First-principles data

bare Ru(0001), N atom (in C4H12N2Ti; bonded to 2 C and Ti) of the adsorbed product of the step Ti(NMe2)3* → Ti(NMe2)2* + NMe2* (earlier: Ti(NMe2)4 dissociates at its bond to NMe2), coverage 0.99 per nm² by r²SCAN ΔSCF on r²SCAN+rVV10 geometries (remark: not checked against measurements; the product may have lower forms) -> initial-state part of the N 1s shift (relative to N bonded to 2 C and Ti in gaseous Ti(NMe2)4, after adding the adsorbate-free surface's work function) 1.70 eV
β-Si3N4(0001) with 6.0 NH2 and 6.0 NH per nm², surface N atom (bonded to Si, and to Mo of the adsorbate; accepting an H bond from N; 0.1 Å below the adsorbate-free surface's top heavy atom) beside the adsorbed product of the step N-H* + MoF6 → N-MoF5* + HF, coverage 0.67 per nm² by r²SCAN ΔSCF on r²SCAN+rVV10 geometries (remark: its lab check passed, but had no case like this; the product may have lower forms) -> N 1s core-level shift excluding final-state screening, relative to the same line of the substrate 0.46 eV
clean TiN(100), N atom (in C6H18HfN3; bonded to 2 C and Hf) of the adsorbed product of the step Hf(NMe2)4 → Hf(NMe2)3* + NMe2*, coverage 0.86 per nm² by r²SCAN ΔSCF on r²SCAN+rVV10 geometries (remark: its lab check passed, but had no case like this; the program warned about the relaxation's electronic state; the product may have lower forms) -> N 1s core-level shift excluding final-state screening, relative to the same line of the substrate 0.59 eV
Cu(111) (clean surface), N atom (in C4H13AlN; bonded to 3 C and Al) of reacted AlH3(NEtMe2) (split into C4H13AlN (on Cu) and H (on Cu)), coverage 1.14 per nm² by r²SCAN ΔSCF on r²SCAN+rVV10 geometries (remark: not checked against measurements; other products may be lower) -> initial-state part of the N 1s shift (relative to N bonded to 3 C and Al in gaseous AlH3(NEtMe2), after adding the adsorbate-free surface's work function) 1.50 eV
Si3N4/Si(001), N atom (bonded to 4 Si at 1.78 to 1.98 Å; 3.0 Å from the defect's centre; 1.8 Å into the amorphous Si3N4 from the interface) at an N vacancy (charge 0; spin moment 1 μB; 3.3 Å into the amorphous Si3N4 from the interface) in a stack by PBEsol ΔSCF on HSE06 geometries (remark: atoms' shifts narrowly missed their lab check; one small model of the interface) -> initial-state contribution to the N 1s core-level shift relative to the same atom without the defect 0.02 eV, final-state (screening) contribution to the N 1s binding energy shift relative to the same atom in the defect-free structure -0.16 eV
Si3N4 on the polar faces of Al0.25Ga0.75N, N atom (bonded to 3 Ga at 1.87 to 1.88 Å; 3.6 Å from the defect's centre; 0.8 Å into the Al0.25Ga0.75N from the interface at the N face (000-1) of Al0.25Ga0.75N) at a Si dangling bond (backed by three N) (charge 0; spin moment 1 μB; 1.0 Å into the amorphous Si3N4 from the interface at the N face (000-1) of Al0.25Ga0.75N) in a stack by PBEsol ΔSCF on HSE06 geometries (remark: atoms' shifts narrowly missed their lab check; one small model of the interface) -> N 1s binding energy shift due to initial-state effects, relative to the line averaged over the Al0.25Ga0.75N interior before the defect is introduced -0.53 eV, screening part of ΔBE(N 1s) vs. avg. BE inside defect-free Al0.25Ga0.75N -0.16 eV
α-cristobalite SiO2(101) with 2.4 OSiMe3 and 2.4 OH per nm², N atom (in N2O; bonded to N, and to C of the surface; accepting an H bond from O) of reacted N2O (turned into CH3N2O (with CH3 from the slab, on Si)), coverage 0.61 per nm² by r²SCAN ΔSCF on r²SCAN+rVV10 geometries (remark: not checked against measurements; one of several forms of this termination; other products may be lower) -> initial-state contribution to the N 1s core-level shift relative to N bonded to N in gas-phase N2O -1.19 eV
(111) surface of iridium with 25% of its fcc hollows occupied by oxygen in a 2×2 superstructure, N atom (in C6H19N3Si; bonded to 2 C and Si) of reacted SiH(NMe2)3 (rearranged), coverage 0.98 per nm² by r²SCAN ΔSCF on r²SCAN+rVV10 geometries (remark: not checked against measurements; other products may be lower) -> initial-state part of the N 1s shift (relative to N bonded to 2 C and Si in gaseous SiH(NMe2)3, after adding the adsorbate-free surface's work function) 2.62 eV
SiO2/Si3N4 (model 2), N atom (bonded to 3 Si at 1.71 to 1.78 Å; 1.8 Å from the defect's centre; 0.6 Å into the amorphous Si3N4 from the interface) at a Si dangling bond (backed by three N) (charge 0; spin moment 1 μB; 2.3 Å into the amorphous Si3N4 from the interface) in a stack by PBEsol ΔSCF on HSE06 geometries (remark: atoms' shifts narrowly missed their lab check; one small model of the interface) -> initial-state contribution to the N 1s core-level shift relative to the same atom without the defect 0.03 eV, final-state (screening) contribution to the N 1s binding energy shift relative to the same atom in the defect-free structure -0.11 eV
bare cubic TaN(100), distorted, N atom (bonded to 2 C and Si, and to Ta of the surface) of intact adsorbed SiMe3(NMe2), coverage 0.65 per nm² by r²SCAN ΔSCF on r²SCAN+rVV10 geometries (remark: not checked against measurements; the thin slab distorts; the surface is metastable, as it has a lower form; the slab is probably too thin, so it may be 0.4 eV off; at best metastable, as a reacted form is lower) -> initial-state contribution to the N 1s core-level shift relative to N bonded to 2 C and Si in gas-phase SiMe3(NMe2), with the work function of the adsorbate-free surface added 2.48 eV
clean RuAl(110), N atom (bonded to 2 C and Si, and to Ru of the surface; one of 2 alike) of intact adsorbed SiH(NMe2)3, coverage 1.00 per nm² by r²SCAN ΔSCF on r²SCAN+rVV10 geometries (remark: not checked against measurements; at best metastable, as a reacted form is lower) -> initial-state part of the N 1s shift (relative to N bonded to 2 C and Si in gaseous SiH(NMe2)3, after adding the adsorbate-free surface's work function) 3.02 eV
bare CoSi2(111) slab whose topmost trilayer is Si–Co–Si, N atom (bonded to 2 C and Sn) of intact adsorbed Sn(NMe2)4, coverage 0.91 per nm² by r²SCAN ΔSCF on r²SCAN+rVV10 geometries (remark: not checked against measurements; partly dissociated, with a bond stretched by over 18%; at best metastable, as a reacted form is lower) -> ΔEB(N 1s), initial-state part (vs. N bound to 2 C and Sn in gas-phase Sn(NMe2)4, adsorbate-free surface WF added) 1.85 eV
nitrided SiO2 on Si(001), N atom (bonded to 3 Si at 1.72 to 1.80 Å; 3.5 Å from the defect's centre; 0.4 Å into the amorphous SiO2 from the interface) at a Si dangling bond (backed by three Si) (charge 0; spin moment 1 μB; 1.4 Å into the Si from the interface) in a stack by PBEsol ΔSCF on HSE06 geometries (remark: atoms' shifts narrowly missed their lab check; one small model of the interface) -> initial-state contribution to the N 1s core-level shift relative to the same atom without the defect -0.02 eV, final-state (screening) contribution to the N 1s binding energy shift relative to the same atom in the defect-free structure -0.01 eV
bare GaAs(110), N atom (bonded to 2 C, and to Ga of the surface) of intact adsorbed pyridine, coverage 0.74 per nm² by r²SCAN ΔSCF on r²SCAN+rVV10 geometries (remark: not checked against measurements) -> initial-state part of the N 1s shift (relative to N bonded to 2 C in gaseous pyridine) 2.66 eV
La2O3(0001) (hexagonal, hydroxylated, 10.0 OH/nm²), N atom (in C6H18HfN3; bonded to 2 C and Hf; accepting an H bond from O; one of 3 alike) of the adsorbed product of the step O-H* + Hf(NMe2)4 → O-Hf(NMe2)3* + HNMe2, coverage 0.83 per nm² by r²SCAN ΔSCF on r²SCAN+rVV10 geometries (remark: not checked against measurements; one of several forms of this termination; the surface is metastable, as it has a lower form; the product may have lower forms) -> initial-state contribution to ΔCEBE(N 1s) w.r.t. N bonded to 2 C and Hf in an isolated Hf(NMe2)4 molecule -1.13 eV
amorphous Al2O3 with 7.2 F per nm², N atom (bonded to N and O) of intact adsorbed N2O, coverage 0.90 per nm² by r²SCAN ΔSCF on r²SCAN+rVV10 geometries (remark: not checked against measurements; one small patch, and a learned potential made the glass; the surface is metastable, as it has a lower form) -> initial-state part of the N 1s shift (relative to N bonded to N and O in gaseous N2O) 1.79 eV
pristine NiSi(010) in the Pnma setting with b as the smallest lattice parameter, N atom (in C3H10AlN; bonded to 3 C and Al) of reacted AlH3(NMe3) (split into C3H11AlN (on Ni and Si) and H (on Si)), coverage 0.89 per nm² by r²SCAN ΔSCF on r²SCAN+rVV10 geometries (remark: not checked against measurements; the thin slab distorts; the surface is metastable, as it has a lower form; other products may be lower) -> initial-state part of the N 1s shift (relative to N bonded to 3 C and Al in gaseous AlH3(NMe3), after adding the adsorbate-free surface's work function) 1.44 eV